Computed values

HSE06 predicts that the C-F pair (C_O–F_O) in monoclinic ZrO₂ (P2₁/c) (charge 0, spin 1/2, on the O site with 4 Zr at a mean 2.21 Å and the O site with 3 Zr at a mean 2.09 Å, about C1 symmetry, nucleus: F with 3 Zr at 2.12 to 2.35 Å, part of the defect, 2.64 Å from the atom with the most spin) (remark: this charge is never the stable one; in a test radical the isotropic part was over 25% off the all-electron value) has an isotropic part of the fluorine-19 hyperfine coupling of -10.0 MHz and a ¹⁹F axial hyperfine parameter (A∥ − a_iso)/2 of 4.48 MHz. r2SCAN predicts that a Pd atom occupying a Hf lattice site in ordered Hf₀.₅Zr₀.₅O₂ (Cmmm) (remark: this charge state isn't settled) has a QTAIM charge of the Pd atom with the defect in the +2 charge state of 1.52 e. r2SCAN on r2SCAN+rVV10 geometries gives the reaction In-O + H2S → In-SH + H-O of one molecule with one In-O bond in amorphous InGaZnO4 (at one 2.07 Å bond picked for a low transition state and for a low product, with the attacked In bonded to 5 O, and the leaving O to 1 Zn, 2 Ga and 1 In at angles of 93°, 117° and 129° to the bond) (remark: the same calculation in r2SCAN+rVV10 missed its lab check on reaction energies; a learned potential made the glass; other bonds change too; the search is unsure in glasses with a metal; the molecule splits at another bond first; the attacked bond doesn't fully break) a ΔrE relative to the infinitely separated molecule and glass, negative if exoergic of 0.03 eV. ωB97M-V//r2SCAN+rVV10 with a CCSD(T) cluster correction gives the reaction O-SbCl2* + H2O → O-SbCl(OH)* + HCl (co-reactant's ligand exchange; following O-H* + SbCl3 → O-SbCl2* + HCl; the grafted Sb is bonded to one O of the surface) on hydroxylated (101) surface of α-cristobalite SiO₂, 4.9 OH nm⁻², all single silanols (A = 1.63 nm² per surface cell) (remark: not checked against measurements) an adsorption energy before reaction (negative if bound) of -0.70 eV, an energy of the separated products relative to the separated reactants of 0.43 eV, a pre-desorption reaction energy, from separated reactants to adsorbed products of 0.13 eV and an energy needed to release the adsorbed product into the gas phase of 0.30 eV. r2SCAN gives ZrO₂:(Sr,W) in the polar Pca2₁ phase, on 6.25% and 6.25% of cation sites respectively (cell relaxed to zero stress, single Zr₂₈Sr₂W₂O₆₄ SQS, all units switched together through Pbcm, oxygen penetrating the cation planes) (remark: not checked against measurements) a polarization reversal barrier of 123.7 meV per formula unit, a ΔE between final and initial polarization states, E_final − E_initial, with dopants kept on their original sites of 0.9 meV per formula unit and a spontaneous polarisation along c, taken as half the switched charge of 70.6 μC/cm2. PBEsol ΔSCF on r2SCAN+rVV10 geometries predicts that an F atom (bonded to Si of the surface) of reacted hexafluorobutadiene (split into C2F3 (on N and Si), C2F2 (on N and Si) and F (on Si)) on bare (0001) face of beta-Si₃N₄ (areal coverage of 0.67 per square nanometer) (remark: its lab check passed, but had no case like this; the surface is metastable, as it has a lower form; other products may be lower) has a BE(F 1s) relative to E_vac of the surface prior to adsorption (single-line experimental calibration) of 691.52 eV. HISS gives a Pt atom occupying a Zn lattice site in wurtzite ZnO (overall spin moment 0 μB when the defect charge is 0, 1 μB when it is -1, metastable arrangement when it is 0) (remark: such barriers missed their lab check, and real ones can be far lower) a ΔEb for electron capture, q = 0 (classical, from potential energy curves along the configuration coordinate) of 0.04 eV, a Marcus barrier for electron capture in charge state 0 of 0.03 eV, a ΔEb for hole capture, q = -1 (classical, from potential energy curves along the configuration coordinate) of 1.29 eV and a Marcus barrier for hole capture in charge state -1 of 0.75 eV. r2SCAN+rVV10 gives a 6-atom copper cluster adsorbed on the hydrogen-passivated Si₀.₅Ge₀.₅(100)-(2×1) surface (one H on every dimer atom) (remark: this method missed its lab check; reactions weren't searched for, so a lower one may exist) a relative energy of the surface-bond-cleaving geometry versus the lowest-lying intact geometry of -2.33 eV. HSE06 on r2SCAN geometries predicts that an O atom (bonded to 1 Ga and 2 Zn; 3.86 Å from the defect) at interstitial H (charge +1; as a hydroxyl; nearest metals Ga at 2.3 Å, Zn at 2.4 Å, Zn at 2.5 Å, Ga at 2.7 Å and Ga at 2.8 Å) in amorphous Ga-Zn oxide (Ga:Zn = 1:1) (remark: such values missed their lab check; a learned potential made the glass) has a ¹⁷O quadrupolar coupling constant C_Q of 5.25 MHz. r2SCAN ΔSCF on r2SCAN+rVV10 geometries gives an F atom (bonded to C; one of 2 alike) of intact adsorbed CHF3 on fluorinated monoclinic HfO2(001), with 7.6 bridging F per nm² (coverage 0.95 per nm²) (remark: its lab check passed, but had no case like this; one of several forms of this termination; the surface is metastable, as it has a lower form) a BE(F 1s) relative to E_vac of the surface prior to adsorption (single-line experimental calibration) of 694.30 eV. PBEsol gives the band of the symmetric Ir-Si stretch of SiH bonded to three Ir (one mode per cell) at the reacting site after the step SiH3* → SiH2* + H* (earlier: SiH4 dissociates at its bond to H) on clean (111) surface of iridium (in-plane cell area of 1.0 nm²) (remark: one H had left the Si atom beforehand, which the equation doesn't show; the product may have lower forms) an average length of the bonds undergoing the stretching vibration of 2.320 Å. a mean-field microkinetic model on RPBE//rev-vdW-DF2 (worse than guessing on published processes) gives thermal ALD of MoSi₂ with Mo(PF₃)₆ precursor followed by SiH₃N(CH₃)₂ co-reactant on MoSi₂(101̄1) (hexagonal phase, Si termination) (doses: 10 Pa for 2 s then 100 Pa for 10 s, with 5 s purges) (remark: this model missed its lab check; saturation is unsure, as dense layers rebuild the surface; no growth of MoSi2; that may be false, as this functional puts deposition too far uphill) a net GPC (Mo, 100 °C) of 0.00 atoms/nm², a net GPC (Si, 100 °C) of 0.00 atoms/nm², a net GPC (Mo, 200 °C) of 0.00 atoms/nm², a net GPC (Si, 200 °C) of 0.00 atoms/nm², a net GPC (Mo, 300 °C) of 0.00 atoms/nm² and a net GPC (Si, 300 °C) of 0.00 atoms/nm². transition-state theory with Eckart tunneling on ωB97M-V//ωB97X-D3(BJ) predicts that the gas-phase reaction HfI₄ + PH₃ → Hf(PH₂)I₃ + HI (remark: this method missed its lab check on rates) has a log10 of the reaction efficiency k/k_coll at 100 °C in the high-pressure limit of -23.6, a log10 of the reaction efficiency k/k_coll at 200 °C in the high-pressure limit of -19.3, a log10 of the reaction efficiency k/k_coll at 300 °C in the high-pressure limit of -16.5 and a log10 of the reaction efficiency k/k_coll at 400 °C in the high-pressure limit of -14.5. PBEsol ΔSCF on r2SCAN+rVV10 geometries gives a surface Ge atom (bonded to 3 Ge, and to Pt of the adsorbate; 0.4 Å below the adsorbate-free surface's top heavy atom) beside reacted Pt(MeCp)Me3 (split into C8H13Pt (on Ge) and CH3 (on Ge)) on bare Ge(100) p(2×2) surface with tilted dimers (areal coverage of 0.78 per square nanometer) (remark: its lab check passed, but had no case like this; a 3p hole stands in for the 3d one; other products may be lower) a BE(Ge 3d5/2) relative to E_vac of the surface prior to adsorption (single-line experimental calibration) of 33.90 eV and a Ge 3d5/2 binding energy shift relative to the substrate peak of 0.07 eV. rev-vdW-DF2 on r2SCAN+rVV10 geometries predicts that one Ne atom in ZnSnO₃ with an amorphous structure (remark: not checked against measurements; a learned potential made the glass; in some cells the energy may include a settling of the glass, or the gas only turns or shifts at the saddle) has a median activation energy of permeability for 3 model cells (peak of the lowest-barrier path across the glass, gas-phase reference) of 2.28 eV. PBEsol predicts that N at the Σ9 (111)/(-1-15)[1-10] asymmetric tilt grain boundary in fcc Cu (1.0 solute atoms per nm²) (remark: the same calculation in r2SCAN missed its lab check; a lower structure may exist) has a segregation energy at the most stable site, relative to the most stable site in bulk Cu (negative = bound) of -0.50 eV. ωB97M-V//ωB97X-D3(BJ) gives an intermediate of the gas-phase abstraction IrF6 + GeH3 → IrF5 + GeH3F (triplet, with both the old and the new bonds, off the path) (remark: not checked against measurements; strong spin-orbit coupling is left out) an enthalpy relative to the separated reactants at 298 K of -371.7 kJ mol⁻¹. r2SCAN+rVV10//rev-vdW-DF2 gives the reaction MoO2(acac)2(g) + 11/3 O3(g) → Mo(s) + 10 CO(g) + 7 H2O(g) (acac: acetylacetonate) (remark: this method missed its lab check, putting depositions too far uphill) a ΔE_rxn (electronic) of -15.01 eV, a Gibbs free energy of reaction at 200 °C and 1 bar partial pressure of each gas of -24.78 eV, a Gibbs free energy of reaction at 300 °C and 1 bar partial pressure of each gas of -26.69 eV and a Gibbs free energy of reaction at 400 °C and 1 bar partial pressure of each gas of -28.57 eV. rev-vdW-DF2 gives MoCl₄* dissociation into MoCl₃* and Cl* on Si-terminated Mo₃Si(110) with 5.9 preadsorbed I atoms per nm² (in-plane cell area 1.35 nm²) (remark: this method missed its lab check on clean surfaces' barriers) an activation energy (Ea) relative to the adsorbed reactant state of 0.88 eV and a transition-state level on the energy profile, with the gas-phase reactant as zero of 0.50 eV. rev-vdW-DF2//r2SCAN+rVV10 predicts that the etch step (*Si)2(*SiH)Si(OH) + HBr(g) → (*Si)2(*SiH)SiBr + H2O(g) (HBr replacing OH) on Si(100)-(2×1) with one OH and one H on each dimer, all OH on the same side of the dimer row (surface area of 1.18 nm² per cell) (remark: not checked against measurements; the surface is metastable, as it has a lower form) has a ΔE (separated reactants → separated products) of -0.30 eV, an energy of the adsorbed product state with respect to the separated reactants of -0.63 eV and an energy of the desorbed gaseous product relative to its adsorbed state of 0.34 eV. PBEsol + harmonic transition-state theory on rescaled r2SCAN geometries and vibrations predicts that diffusion of interstitial Ar in hexagonal AlTi₂C (P6₃/mmc) (migrating argon ejects and replaces a lattice aluminum atom, in the [001] direction, where transport is slowest) (remark: not checked against measurements; one hop wasn't confirmed by a DFT saddle, so a barrier may be higher; a lower path may have been missed; most of the impurity would be trapped at vacancies, so a measured diffusivity would be lower) has a log10 of the diffusion coefficient in m²/s at 100 °C of -82.8, a log10 of the diffusion coefficient in m²/s at 400 °C of -48.2, a log10 of the diffusion coefficient in m²/s at 800 °C of -32.2, a diffusion activation energy Q (from the slope of the Arrhenius plot at 400 °C) of 5.74 eV and a log10 of the diffusion pre-exponential factor D0 (m²/s) at 400 °C of -5.2. r2SCAN with spin–orbit coupling + a Boltzmann size-effect model predicts that tetragonal Ni₄W (I4/m) (orientation-averaged, single crystal, diffuse surface scattering (p = 0)) (remark: not checked against measurements; its bulk resistivity comes from a calculation that missed its lab check) has a thin-film resistivity at 295 K and 5 nm thickness of 45.3 μΩ·cm, a thin-film resistivity at 295 K and 10 nm thickness of 38.0 μΩ·cm, a thin-film resistivity at 295 K and 20 nm thickness of 34.3 μΩ·cm and a thin-film resistivity at 295 K and 50 nm thickness of 32.2 μΩ·cm. r2SCAN with a full core hole predicts that an O atom (neighbours Ga at 1.82 Å (which has 5 O), Ga at 1.90 Å (5 O), Ga at 1.95 Å (5 O)) in glassy Ga₂O₃ (defect-free, melt-quenched sample 3, broadened by 1 eV, energy scale aligned to the experimental peak of ZnO) (remark: not checked against measurements; a learned potential made the glass) has an O K-edge absorption intensity at the top of peak 1 of 3 (as a cross section) of 0.99 Mb, a σ_peak (O K-edge, 2nd of 3 peaks) of 0.86 Mb and an O K-edge XANES peak cross-section (peak 3 of 3) of 0.53 Mb. r2SCAN predicts that an O atom (neighbours Ga at 1.84 Å (which has 4 O), Ga at 1.89 Å (4 O), Ga at 1.94 Å (4 O); 2.73 Å from the defect) at an O vacancy (charge +1; the missing O was bonded to 2 Ga and 1 Zn; nearest metals Ga at 1.7 Å, Zn at 1.7 Å, Ga at 2.9 Å, Ga at 3.1 Å and Ga at 3.3 Å) in amorphous indium gallium zinc oxide with an atomic ratio of In:Ga:Zn = 1:4:1 (remark: not checked against measurements; a learned potential made the glass; this form is never the stable one in HSE06) has a one-third of the trace of the ¹⁷O hyperfine tensor of -66.0 MHz, an oxygen-17 principal hyperfine parameter A of smallest magnitude of -57.7 MHz, a principal ¹⁷O hyperfine coupling constant of intermediate magnitude of -57.9 MHz and a ¹⁷O HFC tensor principal value of greatest magnitude of -82.3 MHz. r2SCAN with HSE06 band edges + a polaron self-interaction correction predicts that an In atom occupying a Sn lattice site in inverse spinel SnZn₂O₄ (P4₁22) (remark: may be too deep; the host's gap may be too narrow; the carriers probably lie mostly on the host's atoms; this method missed its lab check) has an acceptor ionization energy (-/0) of 0.96 eV and a (-/0) defect level below the bottom of the conduction band of 2.31 eV. r2SCAN gives an Au atom occupying a Ta lattice site in tetragonal Ta₄N₃ (I4/mmm) (ordered-vacancy NaCl-type structure, most stable of the symmetry-inequivalent sites) (remark: not checked against measurements; the ideal crystal is unstable in this method) a defect formation energy of dissolved Au, chemical potentials fixed by bulk Au and bulk Ta of 3.12 eV. binary-encounter-Bethe (BEB) theory on G0W0 levels//ωB97X-D3(BJ) predicts that gaseous Hf(NHMe)4 (name: tetrakis(methylamido)hafnium) (remark: not checked against measurements) has an electron-impact ionisation rate coefficient for Maxwellian electrons at kT = 2 eV of 1.3e-15 m³/s, an electron-impact ionisation rate coefficient for Maxwellian electrons at kT = 3 eV of 8.4e-15 m³/s, an electron-impact ionisation rate coefficient for Maxwellian electrons at kT = 5 eV of 4.6e-14 m³/s and an electron-impact ionisation rate coefficient for Maxwellian electrons at kT = 10 eV of 2.2e-13 m³/s. LAK on r2SCAN geometries gives 4H-SiC (P63mc) at a substitutional Mg doping level of 7.6×10²⁰/cm³ (1.56% of C lattice sites) (neutral dopants in a periodic supercell, hexagonal site with 4 Si neighbours, lattice fixed at the undoped host's r2SCAN values, site symmetry m, without spin-orbit coupling) (remark: not checked against measurements; another form is close in energy, and other methods may prefer it) a net magnetisation per impurity atom of 2 μB, a Mg local moment of 0.10 μB and a magnetic moment on the atoms neighboring Mg of 0.57 μB. LDA on r2SCAN+rVV10 geometries gives a polar orthorhombic Hf₀.₅Zr₀.₅O₂(111) thin film (space group Pca2_1) with platinum (111) top and bottom electrodes shorted together (6 cation planes thick, ordered alloy, fcc Pt strained to fit the film, abrupt single-domain model, polarization counted from cubic fluorite, with 1/2 N added for each outermost cation at its top interface, polarized toward the top interface) (remark: not checked against measurements; an electrode reconstructed) an internal electric field along the film normal (positive along the polarization) of -1.8 MV/cm. HSE06 on r2SCAN geometries predicts that a Ga atom (with a share of the trapped electrons; neighbours O at 1.88, 1.96 and 2.00 Å; nearest metal In at 2.77 Å; 1.57 Å from the defect) at an O vacancy holding one H (charge -1; as H on metal; the missing O was bonded to 3 Ga; nearest metals Ga at 1.6 Å, In at 2.2 Å, Ga at 2.3 Å, Ga at 2.9 Å and Ga at 3.4 Å) in amorphous In-Ga mixed oxide with a molar In-to-Ga ratio of 1:2 (remark: such values missed their lab check; a learned potential made the glass; metals trap two of the electrons, and in HSE06 such forms are almost never as stable as charge +1) has a ⁷¹Ga quadrupolar coupling constant C_Q of 24.5 MHz and an EFG asymmetry parameter η of 0.64. RPBE-D3(0) on r2SCAN+rVV10 geometries gives one NO molecule on suspended single-layer hexagonal BN with a 10-atom vacancy of two fused hexagonal rings, each of the 8 rim atoms bearing one H (the relaxed defect's two sides differ, and one is called the upper, in its physisorption well on the upper side on the way in) a total m_spin of 1 μB. RPBE ΔSCF on r2SCAN+rVV10 geometries predicts that a surface W atom (bonded to 10 W, and to Cl of the adsorbate; level with the adsorbate-free surface's top heavy atom; one of 2 alike) beside the adsorbed product of the step TiCl4 → TiCl3* + Cl* on clean (110) surface of tungsten (areal coverage of 0.88 per square nanometer) (remark: its lab check passed, but had no case like this; the product may have lower forms) has a W 4f7/2 core-level binding energy (CLBE, Fermi-level reference, aligned to one measured peak) of 31.24 eV and a W 4f7/2 binding energy shift relative to the substrate peak of -0.15 eV.